Simulation summary

crystal & method & remark & result & experiment \\
\hline
P-3m1 SnSe2(0001) on P63mc ZnO(0001)A & r²SCAN+rVV10 with HSE06 band edges & - & valence band step from ZnO to SnSe$_{2}$ -0.07 eV; conduction band step from ZnO to SnSe$_{2}$ -1.33 eV & - \\
P-3m1 Tm$_{2}$O$_{2}$S(0001)/R-3 CaSnO$_{3}$(0001) & r²SCAN+rVV10 with HSE06 band edges & 4f levels left out & valence band step from CaSnO$_{3}$ to Tm$_{2}$O$_{2}$S 2.28 eV; conduction band step from CaSnO$_{3}$ to Tm$_{2}$O$_{2}$S 1.61 eV & - \\
Cmcm SrSn(010) on Fm-3m K$_{2}$O(111) & r²SCAN+rVV10 & - & shortest interatomic distance across the interface 2.37 Å; potential step due to the interface dipole 2.24 eV & - \\
AlAs$_{0.5}$Sb$_{0.5}$/In$_{0.6875}$Al$_{0.3125}$As heterostructure on InP(001) & HSE06 with spin–orbit coupling & - & conduction band step from AlAs$_{0.5}$Sb$_{0.5}$ to In$_{0.6875}$Al$_{0.3125}$As -0.656 eV; valence band step from In$_{0.6875}$Al$_{0.3125}$As to AlAs$_{0.5}$Sb$_{0.5}$ 0.093 eV; calculated E$_{g}$(AlAs$_{0.5}$Sb$_{0.5}$) 1.566 eV; calculated E$_{g}$(In$_{0.6875}$Al$_{0.3125}$As) 1.003 eV & - \\
Tl(0001) on ZrO2(101) (tetragonal zirconia structure) & r²SCAN+rVV10 & this method failed a lab check: a work of adhesion's change between two substrates & W$_{sep}$ 0.47 J/m²; min(W$_{sep}$, 2γ_metal) 0.47 J/m²; wetting angle θ 90 deg & - \\
largely disordered La3Cu on amorphous Al2O3 with 4.5 O/nm² between them & r²SCAN & a learned potential made the glass & work function of the separated electrode 2.829 eV & - \\
WRh$_{3}$/Si(110) Schottky junction & r²SCAN with HSE06 band edges & this method failed its lab check & electron barrier height 0.67 eV; hole barrier height 0.45 eV & - \\
Sc$_{3}$FeC$_{4}$/GaN(10-10) Schottky junction & r²SCAN with HSE06 band edges & this method failed its lab check & electron barrier height 1.14 eV; hole barrier height 2.01 eV & - \\
P6422 TaSi2(0001) on C2/c Y2SiO5(11-1) & r²SCAN+rVV10 with HSE06 band edges & this method failed a lab check: a barrier's change between two metals on one substrate & electron barrier height 1.92 eV; hole barrier height 4.64 eV & - \\
F-43m BAs(111)B contacted by I4$_{1}$/amd Sn(101) & r²SCAN+rVV10 with HSE06 band edges & this method failed a lab check: a barrier's change between two metals on one substrate & electron barrier height 1.46 eV; hole barrier height 0.29 eV & - \\
interface between Cd$_{3}$Mg and ZrO$_{2}$ & r²SCAN & a learned potential made the glass; this method failed a lab check: effective work function on HfO₂ & effective gate work function φ$_{m}$,eff 3.640 eV & - \\
Pm-3m NbIr$_{3}$(100) on P-3m1 SrZn$_{2}$P$_{2}$(10-11) & r²SCAN+rVV10 & this method failed a lab check: work of separation & W$_{sep}$ 2.64 J/m² & - \\
NiSi2 on Si(110) & r²SCAN with HSE06 band edges & this method failed its lab check & electron barrier height 0.45 eV; hole barrier height 0.67 eV & NiSi2 on Si: Schottky barrier for electrons 0.68 eV (single crystal, (111) face, n-type, polycrystalline NiSi2, C-V), Schottky barrier for holes 0.45 eV (single crystal, film, (100) face, p-type, epitaxial (100), 7-fold {111}A interface) \\
Pmmn Cu$_{3}$Al(001) on Pnma NaMgF$_{3}$(010) & r²SCAN+rVV10 & this method failed a lab check: work of separation & W$_{sep}$ 0.71 J/m² & - \\
Fm-3m ZrO$_{2}$(110)/Pnma YAlO$_{3}$(100) & r²SCAN+rVV10 with HSE06 band edges & - & valence band step from YAlO$_{3}$ to ZrO$_{2}$ 1.29 eV; conduction band step from YAlO$_{3}$ to ZrO$_{2}$ -1.07 eV & - \\
P2$_{1}$ HfZrO$_{4}$(001) on I4/mmm WSi$_{2}$(001) & r²SCAN+rVV10 & an idealized interface; this method failed its lab check & static (relaxed-ion) inverse interfacial capacitance 0.5 m²/F; relaxed-ion EOT penalty 0.2 Å & - \\